DFT results

Y(C2H6O7P2)(H2O)7⁺ (aq), capped square antiprismatic, singlet, ligand bound by 2 phosphoryl O, protonated at alcohol O and phosphoryl O ×2; ligand, in any protonation state: 1-hydroxyethane-1,1-diphosphonate by ωB97M-V/SMD//B3LYP-D4 with no outer waters -> lowest Wiberg bond order from Y to the ligand's phosphoryl O 0.37, highest Wiberg bond order from Y to the ligand's phosphoryl O 0.43, lowest Wiberg bond order from Y to water 0.22, highest Wiberg bond order from Y to water 0.29